First-principles data

compound; system; functional; remark; result
pristine (100) facet of Cu; ordered monolayer of the thiol C11H22S (R-SH → RS* + ½ H2, R = undec-10-enyl), molecules packed at 4.51 per nm², 2 to a cell; rev-vdW-DF2; "not checked against measurements; without the metal adatoms that real thiolates bind"; "grafting energy per molecule from the vapour onto the ungrafted surface (favourable when negative) -2.26 eV; grafting energy per unit area from the vapour onto the ungrafted surface (negative = favourable) -10.2 eV/nm²"
pristine (110) facet of Ta; ordered monolayer of the carboxylic acid C12H22O2 (R-COOH → RCOO* + ½ H2, R = undec-10-enyl), molecules packed at 4.35 per nm², 1 to a cell; BEEF-vdW on rev-vdW-DF2 geometries; "not checked against measurements; a carboxylate has bent over, and binds through its carbon too"; grafting energy per molecule from the vapour onto the ungrafted surface (favourable when negative) -3.50 eV
bare rutile TiO2(110); ordered monolayer of the thiol C6H6S (R-SH → RS* + H*, R = phenyl, H* on a surface anion), molecules packed at 3.49 per nm², 2 to a cell; rev-vdW-DF2; "not checked against measurements; sensitive to the slab's thickness; protons moved, so the layer isn't quite the equation's product"; "grafting energy per molecule from the vapour onto the ungrafted surface (favourable when negative) -1.05 eV; grafting energy per unit area from the vapour onto the ungrafted surface (negative = favourable) -3.6 eV/nm²"
pristine (111) facet of Ir; ordered monolayer of the carboxylic acid C13H23F3O2 (R-COOH → RCOO* + ½ H2, R = 12,12,12-trifluorododecyl), molecules packed at 3.93 per nm², 1 to a cell; rev-vdW-DF2; "not checked against measurements; a thicker slab probably binds a little more strongly"; "grafting energy per molecule from the vapour onto the ungrafted surface (favourable when negative) -1.74 eV; grafting energy per unit area from the vapour onto the ungrafted surface (negative = favourable) -6.8 eV/nm²"
pristine (0001) facet of Ti; ordered monolayer of the phosphonic acid C8H19O3P (R-PO(OH)2 → RPO3H* + ½ H2, R = octyl), molecules packed at 4.49 per nm², 1 to a cell; BEEF-vdW on rev-vdW-DF2 geometries; "not checked against measurements; r2SCAN+rVV10's magnetism here may be an artefact; without spin, though the layer may be magnetic"; grafting energy per molecule from the vapour onto the ungrafted surface (favourable when negative) -3.84 eV
pristine (-111) facet of monoclinic-phase ZrO2; ordered monolayer of the carboxylic acid C8H8O2 (R-COOH → RCOO* + H*, R = benzyl, H* on a surface anion), molecules packed at 4.51 per nm², 2 to a cell; r2SCAN+rVV10 on rev-vdW-DF2 geometries; not checked against measurements; grafting energy per molecule from the vapour onto the ungrafted surface (favourable when negative) -2.42 eV
bare rutile GeO2(110); ordered monolayer of the thiol C18H38S (R-SH → RS* + H*, R = octadecyl, H* on a surface anion), molecules packed at 4.2 per nm², 3 to a cell; BEEF-vdW on rev-vdW-DF2 geometries; "not checked against measurements; sensitive to the slab's thickness; not every molecule is bonded to the surface; protons moved, so the layer isn't quite the equation's product"; grafting energy per molecule from the vapour onto the ungrafted surface (favourable when negative) -1.97 eV
clean MgO(100) surface; ordered monolayer of the sulfonic acid C18H38O3S (R-SO3H → RSO3* + H*, R = octadecyl, H* on a surface anion), molecules packed at 3.25 per nm², 2 to a cell; r2SCAN+rVV10 on rev-vdW-DF2 geometries; not checked against measurements; grafting energy per molecule from the vapour onto the ungrafted surface (favourable when negative) -3.70 eV
bare rutile SnO2(110); ordered monolayer of the carboxylic acid C12H24O2 (R-COOH → RCOO* + H*, R = undecyl, H* on a surface anion), molecules packed at 4.66 per nm², 2 to a cell; rev-vdW-DF2; "not checked against measurements; sensitive to the slab's thickness; not every molecule is bonded to the surface; protons moved, so the layer isn't quite the equation's product"; "grafting energy per molecule from the vapour onto the ungrafted surface (favourable when negative) -2.66 eV; grafting energy per unit area from the vapour onto the ungrafted surface (negative = favourable) -12.4 eV/nm²"
bare Pt(111); ordered monolayer of the thiol C10H5F17S (R-SH → RS* + ½ H2, R = 1H,1H,2H,2H-perfluorodecyl), 3.75 molecules per nm², 1 per cell; BEEF-vdW on rev-vdW-DF2 geometries; not checked against measurements; "grafting energy per molecule from the vapour onto the ungrafted surface (favourable when negative) -1.90 eV; substrate work function before coating 5.91 eV"
pristine (110) facet of W; ordered monolayer of C6H6O (R-OH → RO* + ½ H2, R = phenyl), molecules packed at 4.72 per nm², 2 to a cell; r2SCAN+rVV10 on rev-vdW-DF2 geometries; "not checked against measurements; a ring has leant over, and binds through its carbons"; grafting energy per molecule from the vapour onto the ungrafted surface (favourable when negative) -2.29 eV
bare Re(0001); ordered monolayer of the carboxylic acid C13H26O2 (R-COOH → RCOO* + ½ H2, R = dodecyl), 5.08 molecules per nm², 1 per cell; r2SCAN+rVV10 on rev-vdW-DF2 geometries; not checked against measurements; "grafting energy per molecule from the vapour onto the ungrafted surface (favourable when negative) -2.50 eV; substrate work function before coating 5.17 eV"